Calculated properties

Within rev-vdW-DF2//r2SCAN+rVV10, atomic Cl adsorbed on α-cristobalite SiO2(101) with 4.9 OCH3 per nm² (coverage 0.61 per nm², reacted: CH3Cl (with CH3 from the surface, unbound)) (remark: not checked against measurements; other products may be lower) is found to have a reactive adsorption energy from the gas (negative if exothermic) of -0.86 eV.
Within r2SCAN+rVV10, the reaction Si-O + H2O → Si-OH + H-O of one molecule with one Si-O bond in glassy Al2SiO5 (at one 1.61 Å bond chosen for a low-energy saddle point, where the Si under attack has 4 O neighbours and the leaving O has 1 Si and 1 Al, its other bond lying at 122° to this one) (remark: barely checked against measurements; a learned potential made the glass; other bonds change too; probably about 0.2 eV too low, to judge by coupled cluster on molecules; the search is unsure in glasses with a metal; the attacked bond doesn't fully break) is found to have a transition-state energy (relative to the free gas and the empty glass) of -0.44 eV.
surface decomposition of SiBr2Cl2* to SiBrCl2* + Br* on the Si termination of TaSi2(10-12) was studied in harmonic transition-state theory on RPBE//rev-vdW-DF2, where its log10 of the backward rate constant in s⁻¹ (300 °C, per site at unit coverages) equals 0.5 and its log10 of the reaction probability per collision from the gas (300 °C) equals -12.3.
the second transition state in the aqueous cleavage of the Ga-O bond of Ga(OH)2(H2O)-OZn(OH)(H2O)2 (a cluster model of an oxide of In, Ga, Zn or Sn, such as IGZO or ITO) by HF with H3O⁺ (3 further explicit waters, etchant at 1 mol/L, its parts already together, a path on which the metal first binds the new group; at this point: Ga-O breaks and H transfer) was studied in B3LYP-D4/C-PCM, where its Ga-O distance (bond to the leaving group) equals 2.542 Å and its magnitude of the imaginary frequency equals 165 cm-1.
Within ωB97M-V//ωB97X-D3(BJ), the process HfCl3(NH3)(g) + e⁻ → HfCl2(NH3)(g) + Cl⁺(g) + 2e⁻ (remark: not checked against measurements; spin-contaminated) is found to have a thermochemical threshold energy at 0 K of 18.30 eV.
Within HSE06 on r2SCAN geometries, a single interstitial Ru atom in a-GeSe2 (ground-state site in each structural model, averaged over models) (remark: not checked against measurements; a learned potential made the glass; the guest binds to a flaw of the glass in some cells; charge or spin leaves the guest in some cells; inside a band) is found to have a transition level above valence band (+3/+2) of -0.53 eV.
Gallium substituting for aluminum in α-Al2O3 (M_tot = 0 μ_B at q = 0, M_tot = 1 μ_B at q = -1) was studied in r2SCAN (remark: one charge is never the lowest (negative U)), where its mass-weighted displacement ΔQ between the charge states (0/-1) equals 2.35 amu^½ Å and its largest displacement of an atom between the charge states (0/-1) equals 0.19 Å.
Within r2SCAN+rVV10, the reaction NH2(surface) + HCl(g) → Cl(surface) + NH3(g) on AlN(10-10), with one NH2 on each top Al and one H on each top N, after replacing 6.5 NH2 per nm² by Cl (0.93 nm^2 surface supercell) (remark: not checked against measurements) is found to have a mean reaction energy (from zero up to this coverage) of -0.81 eV and a mean reaction energy (from 4.3 per nm² up to this coverage) of -0.46 eV.
Within rev-vdW-DF2, the reaction Ru(chd)(CO)2* → Ru(chd)(CO)* + CO* on Ru(10-15) (chd: 1,3-cyclohexadiene) is found to have a Ru-C distance in the transition state (breaking bond) of 2.18 Å, a magnitude of the transition state's imaginary frequency (rigid slab) of 52 cm-1, a net Bader charge on the adsorbate in the transition state of -0.75 e and a zero-point correction to the forward barrier of -0.02 eV.
Within HSE06 + Boltzmann transport with a constant relaxation time, Pt3O4 (Pm-3n, #223) (r²SCAN geometry) (remark: the same calculation in r2SCAN missed its lab check on Hall coefficients for a constant mean free path) is found to have an ordinary weak-field Hall coefficient at 295 K (negative if electron-like) of 2.66 ×10⁻¹⁰ m³/C.
Pca2₁ ZrO2 with 9.38% Pb on cation sites, compensated by vacancies on 4.69% of O sites (fully relaxed, one Zr29Pb3O61 SQS, uniform shift-across (SA) switching path through Pbcm, O passing through the cation planes) was studied in LDA (remark: not checked against measurements), where its switching barrier equals 104.4 meV per formula unit, its energy of the reversed state relative to the start, with the dopants left in place equals 0.4 meV per formula unit and its spontaneous polarization (half the charge switched along c) equals 61.2 μC/cm².
a single Cu adatom at an W-substituted B-type step of Cu(111), with every second edge atom replaced by W was studied in RPBE (remark: the same calculation in r2SCAN+rVV10 missed its lab check on barriers; the adatom is partly embedded, or the surface buckles under it; the added element's arrangement is assumed), where its hopping barrier along the step's foot equals 0.494 eV.
Within ωB97M-V//ωB97X-D3(BJ), the gas-phase dissociative ionization e⁻ + RhCp(C2Me2) → RhCp⁺ + MeC≡CMe + 2 e⁻ (C2Me2: 2-butyne) (remark: not checked against measurements) is found to have a thermochemical threshold energy at 0 K of 8.86 eV.
Within r2SCAN+rVV10, a single Ir adatom at a B step (with a triangular microfacet), with Zn in every second site of its edge, of Ir(111) (remark: this method missed its lab check on metal adatoms; the adatom is metastable, as it's lower once it enters or rearranges the surface; the program warned about an electronic state; the added element's arrangement is assumed) is found to have an adsorption energy at the step's foot, from the free atom (negative if bound) of -6.418 eV.
Within PBEsol on r2SCAN+rVV10 geometries, a vacuum-separated HfO2 (111) slab containing 5 cation planes and constructed from the non-centrosymmetric orthorhombic structure (space group Pca2_1) (polar c axis, 2 NH substituting for O per face in a 45 Å² surface cell) (remark: not checked against measurements; includes the effect of the field from its faces' net charge) is found to have an excess energy per surface area (mean of both faces, relative to the crystal and free NH3 and H2O at 0 K) of 2.016 J/m², an energy relative to the bulk monoclinic (P21/c) phase and free NH3 and H2O at 0 K of 625.3 meV per cation and an energy change from the bare film (per O replaced by NH, taking up NH3 and giving off H2O, negative if favorable) of 0.833 eV.
An In atom (bonded to 6 O at 2.05 to 2.36 Å) in a-InGaO (In:Ga = 1:5) (melt-quench model no. 1, without defects) was studied in r2SCAN (remark: such values missed their lab check, which had only other elements; a learned potential made the glass), where its quadrupole coupling C_Q of ¹¹⁵In equals 286 MHz and its field-gradient asymmetry η equals 0.60.
Within rev-vdW-DF2 on r2SCAN+rVV10 geometries, the reaction Si-O + NH3 → Si-NH2 + H-O of one molecule with one Si-O bond in amorphous Si2N2O (at one 1.63 Å bond picked for a low transition state, with the attacked Si bonded to 3 O and 1 N, and the leaving O to 2 Si at an angle of 122° to the bond) (remark: not checked against measurements; a learned potential made the glass) is found to have an energy of the molecule beside the bond before it reacts (relative to the free gas and the empty glass) of -0.97 eV.
Within rev-vdW-DF2//r2SCAN+rVV10, (CH3)3SiCl adsorbed on the clean Cu2O(111) surface (coverage 0.81 per nm², reacted: split into SiC3H9 (on Cu and O) and Cl (on Cu), 1 Si-Cl bond opened) (remark: not checked against measurements; other products may be lower) is found to have a reactive adsorption energy from the gas (negative if exothermic) of -1.64 eV.
Within r2SCAN on r2SCAN+rVV10 geometries, one CO2 molecule in hydrogenated amorphous carbon (a-C:H) with 36% H (modelled as C96H54) (at one cell's bottleneck, in a ring of 24 C atoms, centred 2.03 Å from the nearest atom of the undisturbed glass, closest contact O to H 1.91 Å) (remark: not checked against measurements; the glass is a bond-switching model; for the intact gas, which may also react with the glass) is found to have a barrier to permeation (highest point of the easiest path through the glass, relative to the free gas) of 1.21 eV and a barrier to diffusion (highest point of the easiest path through the glass, relative to the lowest site) of 1.34 eV.
a single gas-phase pair of neutral C and Tl atoms (lowest state found, referenced to the free atoms) was studied in scalar-relativistic Hartree-Fock (remark: not checked against measurements), where its interaction energy (0.2 Å apart) equals 7676.6 eV, its interaction energy (0.25 Å apart) equals 4770.1 eV, its interaction energy (0.3 Å apart) equals 3131.2 eV, its interaction energy (0.35 Å apart) equals 2118.4 eV, its interaction energy (0.4 Å apart) equals 1483.3 eV and its interaction energy (0.45 Å apart) equals 1072.6 eV.
Within HSE06-D3(BJ) on r2SCAN+rVV10 geometries, a 5-layer stack of WS2 in AbA BcB CaC AbA CaC stacking (site order: bottom to top, uppercase = anion) (remark: not checked against measurements) is found to have an electrostatic potential step (vacuum above minus below) of -99.1 mV and an out-of-plane 2D polarization (positive upward) of -0.877 pC/m.
Within PBEsol (partly with r2SCAN force constants) + T-matrix and Boltzmann transport, Gd on Si's site in 3C-SiC (F-43m) (charge -1, no free-carrier scattering, 1e20 defects/cm³) (remark: the same calculation in r2SCAN missed its lab check on dopants that give free carriers; the defect's scattering is probably a little low; from a small supercell, whose images affect the defect strongly) is found to have a mean phonon-defect scattering rate (2 THz) of 6.4 ns⁻¹, a mean phonon-defect scattering rate (3 THz) of 770 ns⁻¹, a mean phonon-defect scattering rate (4 THz) of 150 ns⁻¹, a mean phonon-defect scattering rate (6 THz) of 72 ns⁻¹, a mean phonon-defect scattering rate (8 THz) of 100 ns⁻¹ and a mean phonon-defect scattering rate (12 THz) of 78 ns⁻¹.
Boron at an interstitial site in WSi2 (I4/mmm, #139) was studied in PBEsol (remark: not checked against measurements; may not be converged with the cell's size), where its formation energy relative to that of B's most stable site (extreme W-rich limit, where a native defect costs no energy) equals 2.90 eV, its formation energy relative to that of B's most stable site (extreme Si-rich limit, where a native defect costs no energy) equals 0.36 eV and its formation energy relative to that of B's most stable site (chemical potentials midway between their two extremes) equals 1.58 eV.
Within ωB97M-V//ωB97X-D3(BJ), the gas-phase dissociative electron attachment e⁻ + Si2H5(NiPr2) → SiH3SiH2N(CH(CH3)2)CHCH3 + CH3⁻ (parent molecule: (diisopropylamino)disilane) (remark: not checked against measurements) is found to have a thermochemical threshold energy at 0 K of 3.34 eV.
Within ωB97M-V//r2SCAN+rVV10, Ge(100)-(2×1) with one H on each dimer atom and adsorbed SiH2I2 (undissociated, 0.78 molecules/nm²) (remark: not checked against measurements) is found to have an adsorption energy (negative if bound) of -0.55 eV.
Within r2SCAN+rVV10, SiH2Cl2 on OH/H-terminated Si(100)-(2×1), one of each per dimer, with the OH groups all on one side of the dimer row (undissociated, 0.85 molecules/nm²) is found to have a deformation energy of the surface of 0.04 eV, a deformation energy of the adsorbate of 0.03 eV, an interaction energy of the deformed adsorbate and surface of -0.53 eV, a nonlocal dispersion term of the adsorption energy of -0.23 eV, a zero-point energy change on adsorption of 0.03 eV and a highest harmonic wavenumber of the adsorbate of 2302 cm-1.
the gas-phase reaction ZnH(OiPr) → ZnH2 + Me2CO was studied in CCSD(T)//PBE0-D3(BJ) (remark: not checked against measurements), where its reaction enthalpy at 298 K equals 106.1 kJ/mol.
oxygen vacancy near the Al2O3/GaN(0001) interface (1.7 Å deep in a-Al2O3 on N-face GaN (000-1), interface 2, 3 Al neighbours) was studied in TASK (remark: one site in one model; the defect moves or rebonds away from this site; a lower structure may be missing; the same calculation in HSE06 missed its lab check), where its effective correlation energy U (charge +1) equals -1.53 eV.
a single gas-phase pair of neutral Zr and Hg atoms (lowest state found, classical two-body scattering using the repulsive portion of V(R), COM collision energy) was studied in scalar-relativistic r2SCAN (remark: not checked against measurements), where its momentum-transfer cross section (at 100 eV) equals 5.43 Å², its momentum-transfer cross section (at 300 eV) equals 3.49 Å², its momentum-transfer cross section (at 1000 eV) equals 2.02 Å² and its momentum-transfer cross section (at 3000 eV) equals 1.12 Å².
Within rev-vdW-DF2, C absorbed interstitially just under the Si-terminated IrSi(011) surface (axes b < a < c, 1.3 C atoms/nm², most stable site up to 2.15 Å deep) (remark: a whole plane shifted sideways, so it may depend on the slab's size) is found to have a height of C above the clean surface's top atoms of -2.39 Å, a distance from C to the nearest Ir of 1.93 Å, a distance from C to the nearest Si of 1.95 Å and a Bader charge of C of -0.96 e.
Within RPBE on rescaled r2SCAN geometries, a free-standing wire, 1.25 nm across and running along [110], of NbP (I4_1md, #109) (Nb18P18 per period, 36 atoms in total) (remark: this method missed its lab check on elements' work functions; partly reconstructed from the ideal cut) is found to have a work function of 4.03 eV.
Within HSE06, an O vacancy occupied by a single H atom in amorphous In-Ga-Zn-O (In:Ga:Zn = 1:3:2) (remark: a learned potential made the glass; not checked against measurements) is found to have a standard deviation over sites of the reaction energy per H of filling the vacancy from H2 gas (charge 0 when empty and +1 when filled, Fermi level at the conduction band minimum) of 0.50 eV and a standard deviation over sites of the reaction energy per H of filling the vacancy from H2 gas (charge +2 when empty and +1 when filled, Fermi level at the conduction band minimum) of 0.59 eV.